Simulation summary

m-HfO₂, La_Hf-W_Hf complex, charge +2, spin 1/2, about C1 symmetry, nucleus: O with 2 Hf at 2.04 to 2.08 Å, 1 O at 2.09 Å and 1 La at 2.36 Å, 2.09 Å from the atom with the most spin; r²SCAN on HSE06 geometries; quadrupole coupling eQVzz/h of ¹⁷O: -6.51 MHz; net spin on the atom (in its Voronoi cell): 0.424 electrons